Computed values

* VMoC (I-4m2, tetragonal), (100) surface plane, 8.3 Å film: LDA electron work function 4.7 eV